DFT results

Pb2ZrTiO6 [Amm2, no. 38] by PBEsol -> lattice constant a 4.021 Å, lattice constant b 8.008 Å, lattice constant c 8.367 Å, density 8.006 g/cm³, mean distance to the nearest neighbour 2.039 Å, shortest distance from Pb to another atom 2.446 Å